Simulation summary

[G0W0 from r²SCAN] NaGe2N3 (No. 36), start: r²SCAN: G0W0-corrected r2SCAN minimum direct band gap = 4.57 eV, difference between the direct and fundamental band gaps (G0W0 from r2SCAN) = 0.16 eV